formula; system; functional; remark; result
diamond cubic silicon; O–O complex (O_{i}–O_{i}), charge 0, Cs symmetry, local vibrational mode: the 4th highest of 4; r2SCAN meta-GGA; -; ¹⁶O → ¹⁸O isotope shift of the harmonic frequency (both defect O atoms substituted) -7.4 cm-1
baddeleyite-type hafnium oxide; C–Nb complex (CO–NbHf), charge +3, at a 3-fold site of O, C1 symmetry, local vibrational mode: the only one; r2SCAN meta-GGA; "its lab check passed, but had no case like this; the structure may be metastable in r2SCAN"; Δω_harm (¹²C→¹³C at defect C) -28.7 cm-1